* N on C's site with added H near the interface of nitrided SiO2 on the polar faces of 4H-SiC, 3.8 Å into the 4H-SiC from interface 1, the Si face, (0001), of 4H-SiC against nitrided SiO2: HSE06 (remark: one site in one model; shallow levels aren't counted; its depth differs with its charge) favored charge state with the Fermi energy at the 4H-SiC VBM 2 e, q(EF = EC), 4H-SiC 0.00 e